HF adsorbed on bare C54-TiSi2(001), coverage 0.64 per nm², intact / r2SCAN+rVV10 (remark: not checked against measurements; the thin slab distorts; the surface is metastable, as it has a lower form) / binding energy to the surface (negative if bound) -0.73 eV
Hf(NEtMe)4 adsorbed on Si(100)-(2×1), with one NH2 and one H on each dimer, and every NH2 on the same side of the row, coverage 0.42 per nm², intact / ωB97M-V//r2SCAN+rVV10 (remark: not checked against measurements) / binding energy to the surface (negative if bound) -1.03 eV
SiF4 adsorbed on amorphous Si3N4 with 4.3 NH2 and 4.3 NH per nm², coverage 0.86 per nm², intact / r2SCAN+rVV10 (remark: not checked against measurements; one small patch, and a learned potential made the glass; the surface is metastable, as it has a lower form; at best metastable, as a reacted form is lower in r2SCAN+rVV10) / binding energy to the surface (negative if bound) -0.95 eV
H2S adsorbed on fluorinated anatase TiO2(101), with 5.2 terminal F and 5.2 bridging F per nm², coverage 0.86 per nm², intact / RPBE-D3//r2SCAN+rVV10 (remark: not checked against measurements; the gap nearly closes, so it's sensitive to the cell and method) / binding energy to the surface (negative if bound) -0.20 eV
atomic O adsorbed on TiN(111), with a full layer of O in the places of the next N, and H on one O in three, areal density of adsorbates: 1.08 nm⁻² / RPA@PBEsol//r2SCAN+rVV10 (remark: not checked against measurements; an idealized termination; a bond of the surface opens) / binding energy to the surface (negative if bound) -5.38 eV
HN(CH3)2 adsorbate on Mo(321) / optB88-vdW//rev-vdW-DF2 (remark: the same calculation in rev-vdW-DF2 missed its lab check) / ΔE_ads (negative for stable adsorption) -1.47 eV / formation energy E_f with respect to gaseous CH4, NH3 and H2 0.41 eV
BuPO3H2 adsorbed on hydroxylated monoclinic ZrO2(-111), with 4.5 bridging OH per nm², coverage 0.75 per nm², intact / rev-vdW-DF2//r2SCAN+rVV10 (remark: not checked against measurements; at best metastable, as a reacted form is lower in r2SCAN+rVV10) / binding energy to the surface (negative if bound) -2.02 eV
NO on an a-HfO2 surface with an OH density of 6.7 nm⁻², intact molecule, surface coverage 0.84 nm^-2 / HSE06-D3//r2SCAN+rVV10 (remark: not checked against measurements; one small patch, and a learned potential made the glass) / binding energy to the surface (negative if bound) -0.33 eV
CH3CHCH2 adsorbate on Ir(211) / optB88-vdW//rev-vdW-DF2 (remark: the same calculation in rev-vdW-DF2 missed its lab check) / ΔE_ads (negative for stable adsorption) -1.96 eV / formation energy relative to CH4(g) and H2(g) 0.84 eV
OH adsorbed on dried amorphous SiO2, with strained, exposed Si and 1.4 free OH per nm², intact molecule, surface coverage 0.69 nm^-2 / ωB97M-V//r2SCAN+rVV10 (remark: the same calculation in r2SCAN+rVV10 missed its lab check; one small patch, and a learned potential made the glass; the surface is metastable, as it has a lower form) / binding energy to the surface (negative if bound) -1.51 eV
W(CO)6 on 2×1-reconstructed Si0.5Ge0.5(100) with both atoms of each dimer capped by one Cl, intact molecule, surface coverage 0.82 nm^-2 / RPBE-D3//r2SCAN+rVV10 (remark: not checked against measurements; one random arrangement of the alloy) / binding energy to the surface (negative if bound) -0.32 eV
atomic I adsorbed on Si-terminated CoSi2(111) precovered with 7.2 I per nm², 1.12 nm² cell / rev-vdW-DF2 (remark: this method missed its lab check on clean surfaces) / ΔE_ads (negative for stable adsorption) -1.92 eV / adsorption energy difference from the bare surface (positive if weaker) 0.60 eV